1. Pb₂NaCs₃F₉ in P-3m1: DFT-r2SCAN wavelength (dip in reflectance) 550 nm, reflectance (dip in reflectance) 4 %
2. PdFeSe₄ in C2/m: r2SCAN+rVV10 net magnetic moment 0.40 μB/atom